At the LAK ΔSCF on r2SCAN geometries level, a Ti atom (bonded to 1 O at 2.07 Å and 5 N at 2.08 to 2.14 Å; bonded to the added O; in the electrode's outer plane) at interstitial O (2.1 Å into the monoclinic HfO2(010) from the electrode's outer plane) in a stack of m-HfO2(010) with TiN(001) top and bottom electrodes (remark: atoms' shifts narrowly missed their lab check; one small model of the interface; the stack has a lower, rebuilt form; includes a wider rearrangement of the stack; atoms move off their sites) shows a core-level Ti 2p binding-energy shift (relative to the same atom without the defect) of 0.23 eV.